the reaction NiCl2* → NiCl* + Cl* on Al/Ni-terminated NiAl(110) precovered with 22.4 Ni per nm², 0.94 nm² cell | harmonic transition-state theory on rev-vdW-DF2 (remark: this method missed its lab check on clean surfaces' barriers; the surface itself rearranges; the layer rearranges into a higher form than its reference, and a lower one may exist; an adsorbed state may be short-lived; the layer rearranges into a lower form than its reference; the saddle has no imaginary mode on a rigid slab; the program warned about an electronic state; the saddle is mainly another motion than the bond's breaking) | log10 kb (s⁻¹ per site, unit coverages) at 300 °C: 9.4
SiH2F2* → SiH2F* + F* on the Ni/Si-terminated NiSi(010) surface (lattice parameters b < a < c) | harmonic transition-state theory on r2SCAN+rVV10//rev-vdW-DF2 (remark: the same calculation in rev-vdW-DF2 missed its lab check on barriers; a bond is so stretched that an adsorbate may be little more than its pieces) | log10 kb (s⁻¹ per site, unit coverages) at 300 °C: 0.3
CuCl* decomposition into Cu* + Cl* on aluminum-terminated θ-CuAl2(001) with 5.5 Cu per nm² already adsorbed, surface cell area 1.46 nm² | harmonic transition-state theory on RPBE//rev-vdW-DF2 (remark: the surface itself rearranges; an adsorbed state may be short-lived; the layer has a lower arrangement that the search missed; the layer rearranges into a lower form than its reference; a lower path, on which other bonds change too, may exist) | log10 kb (s⁻¹ per site, unit coverages) at 300 °C: 7.4
decomposition of adsorbed NiCl2 to adsorbed NiCl and adsorbed Cl on silicon-terminated NiSi2(111) with 15.6 preadsorbed silicon atoms per square nanometer, surface cell area 1.15 nm² | harmonic transition-state theory on RPBE//rev-vdW-DF2 (remark: an adsorbed state may be short-lived) | log10 kb (s⁻¹ per site, unit coverages) at 300 °C: 8.6
O3* dissociation to O2* and O* on the Ir(111) surface with 1.2 preadsorbed EtCp ligands per nm², surface cell area 1.61 nm² | harmonic transition-state theory on optB88-vdW//rev-vdW-DF2 (remark: the same calculation in rev-vdW-DF2 missed its lab check on clean surfaces' barriers; no saddle, as the path falls straight to the products) | log10 kb (s⁻¹ per site, unit coverages) at 300 °C: -5.2 | decadic logarithm of the reactive sticking coefficient at 300 °C in the absence of blocking by the layer: 0.0
reaction Si2H6* → SiH3SiH2* + H* on Si-terminated CoSi2(111) precovered with 2.7 Me-amd per nm², 1.49 nm² cell, Me-amd: N,N'-dimethylacetamidinate | harmonic transition-state theory on RPBE//rev-vdW-DF2 (remark: the layer rearranges into a lower form than its reference; the layer rearranges into a higher form than its reference, and a lower one may exist; the layer has a lower arrangement that the search missed) | log10 kb (s⁻¹ per site, unit coverages) at 300 °C: 7.1
HCOOH* dissociation to COOH* + H* on CO/Ru(0001) with 5.9 CO species/nm², surface cell area 1.02 nm² | harmonic transition-state theory on RPBE//rev-vdW-DF2 (remark: the barrier may be too high, as the path starts above the reactants' lowest state) | log10 kb (s⁻¹ per site, unit coverages) at 300 °C: 4.3
bond cleavage in N2O* to yield N2* and O* on Mo(110) with an acetylacetonate adlayer of 2.3 ligands nm⁻², 1.75 nm² cell, acac: acetylacetonate | harmonic transition-state theory on optB88-vdW//rev-vdW-DF2 (remark: the same calculation in rev-vdW-DF2 missed its lab check on clean surfaces' barriers; the layer rearranges into a higher form than its reference, and a lower one may exist; the layer has a lower arrangement that the search missed) | log10 kb (s⁻¹ per site, unit coverages) at 300 °C: -10.9
reaction Rh(C2H4)2(Cp)* + O* → Rh(cyclo[CCHCHCHCH])(C2H4)2* + OH* on Rh(111) | harmonic transition-state theory on optB88-vdW//rev-vdW-DF2 (remark: the same calculation in rev-vdW-DF2 missed its lab check on barriers; an adsorbate's ring lies on the surface, and has nearly left its metal) | log10 kb (s⁻¹ per site, unit coverages) at 300 °C: -8.4
the reaction acac* + H2O* → Hacac* + OH* on Cu(111), Hacac: acetylacetone (enol), acac: acetylacetonate | harmonic transition-state theory on optB88-vdW//rev-vdW-DF2 (remark: the same calculation in rev-vdW-DF2 missed its lab check on barriers) | log10 kb (s⁻¹ per site, unit coverages) at 300 °C: 11.7
SiH2I2(ads) → SiH2I(ads) + I(ads) on Mo3Si(110) (Si termination, Br precoverage 7.4 nm⁻²), surface cell area 1.35 nm² | harmonic transition-state theory on RPBE//rev-vdW-DF2 (remark: the layer rearranges into a higher form than its reference, and a lower one may exist) | log10 kb (s⁻¹ per site, unit coverages) at 300 °C: 7.4
reaction cyclo[CCHCHCHCHCH]* → cyclo[CCCHCHCHCH]* + H* on Ru/Si-terminated CsCl-type RuSi(110) precovered with 12.3 Si per nm², surface cell area 0.97 nm² | harmonic transition-state theory on r2SCAN+rVV10//rev-vdW-DF2 (remark: the same calculation in rev-vdW-DF2 missed its lab check on clean surfaces' barriers; the barrier may be too high, as the path starts above the reactants' lowest state; the surface itself rearranges) | log10 kb (s⁻¹ per site, unit coverages) at 300 °C: 0.7
the reaction CoCl2* → CoCl* + Cl* on Al/Co-terminated CoAl(110) precovered with 6.6 CH3 per nm², 0.91 nm² cell | harmonic transition-state theory on optB88-vdW//rev-vdW-DF2 (remark: the same calculation in rev-vdW-DF2 missed its lab check on clean surfaces' barriers) | log10 kb (s⁻¹ per site, unit coverages) at 300 °C: 7.2 | decadic logarithm of the reactive sticking coefficient at 300 °C in the absence of blocking by the layer: 0.0
SiH2I2* → SiH2I* + I* on the Ni-terminated (100) surface of δ-Ni2Si (b < a < c setting) with 2.9 CH2CHCH2/nm² preadsorbed, surface cell area 1.05 nm² | harmonic transition-state theory on rev-vdW-DF2 (remark: this method missed its lab check on clean surfaces' barriers; the layer rearranges into a higher form than its reference, and a lower one may exist; the barrier may be too high, as the path starts above the reactants' lowest state; the saddle has no imaginary mode on a rigid slab; the barrier may be too low, as DFT didn't follow the whole path) | log10 kb (s⁻¹ per site, unit coverages) at 300 °C: -1.0
SiH3CH3* → CH3* + SiH3* on F-precovered, Si-terminated NbSi2(10-12) (16.3 F/nm²), surface cell area 1.53 nm² | harmonic transition-state theory on optB88-vdW//rev-vdW-DF2 (remark: the same calculation in rev-vdW-DF2 missed its lab check on clean surfaces' barriers; the surface itself rearranges; the layer rearranges into a higher form than its reference, and a lower one may exist; the layer has a lower arrangement that the search missed; may include a further rebuilding of the surface; a lower path, on which other bonds change too, may exist) | log10 kb (s⁻¹ per site, unit coverages) at 300 °C: -22.8
dissociation of adsorbed CH3C into adsorbed CH3 and adsorbed carbon on the Si-terminated HfSi(210) surface (axis setting b < c < a) | harmonic transition-state theory on optB88-vdW//rev-vdW-DF2 (remark: the same calculation in rev-vdW-DF2 missed its lab check on barriers; the surface itself rearranges) | log10 kb (s⁻¹ per site, unit coverages) at 300 °C: 4.6
RuH2* + H* -> RuH* + H2* on Al/Ru-terminated RuAl (110) | harmonic transition-state theory on r2SCAN+rVV10//rev-vdW-DF2 (remark: the same calculation in rev-vdW-DF2 missed its lab check on barriers; probably too high; only an estimate, as no saddle converged; the slab's lower magnetic state isn't used) | log10 kb (s⁻¹ per site, unit coverages) at 300 °C: 3.0
the reaction Pt(CH3)2(CO)2* → Pt(CH3)(CO)2* + CH3* on Pt(111) | harmonic transition-state theory on RPBE//rev-vdW-DF2 (remark: a ligand is bound by another atom than usual) | log10 kb (s⁻¹ per site, unit coverages) at 300 °C: 2.3